Simulation summary

Q: What does r²SCAN give for FeIn2Mn (space group P4/mmm, no. 123)?
A: The net magnetization is 1.53 Bohr magnetons per atom.